Calculated properties

When a (1 1 0)-oriented surface of cubic TiTaW2 in #216 (6.7 Å thick film) is calculated with DFT (PBEsol), the N(E) within ~0.2 eV of E_F is 1.210 states/eV per atom.